Simulation summary

VASP (PBE) predicts that Si in Ge(001) at +1.5% strain under I at Δμ = −0.34 eV has a surface energy of 0.634 J/m², a mean surface stress of -0.547 N/m, a distance to a phase boundary of 0.13 eV and a segregation energy of -0.0989 eV.

DFT-r2SCAN predicts that Ge-containing Si(001) at +1% strain in equilibrium with a reservoir of Sb at Δμ = −0.06 eV has a surface energy of 0.345 J/m², a clearing potential of -1.10 eV, a distance to a phase boundary of 1 eV and a segregation energy of -0.0493 eV.

Our DFT code (LDA) predicts that Sn-containing Ge(001) at +1% strain in equilibrium with a reservoir of H at Δμ = 0 eV has a surface energy of 0.353 J/m², a mean surface stress of 0.305 N/m, a distance to a phase boundary of 0.091 eV and a segregation energy of -0.112 eV.